Calculated properties

r2SCAN+rVV10 predicts that Al-doped tetragonal (P42/nmc) HfO2 with Al on 6.25% of cation sites and compensating vacancies on 1.56% of O sites (polar-phase (111) in-plane lattice, ε_∥ = +2%, this phase in its lowest-energy epitaxial orientation, single quasirandom Hf30Al2O63 supercell) (remark: the tetragonal cell is distorted, and is tetragonal only on average) has an average effective coordination number of Al of 4.4, a mean bond distance of Al to its bonded neighbours of 1.833 Å, an average effective coordination number of Hf of 6.3, a mean bond distance of Hf to its bonded neighbours of 2.126 Å, an average effective coordination number of O of 3.1 and a mean bond distance of O to its bonded neighbours of 2.103 Å.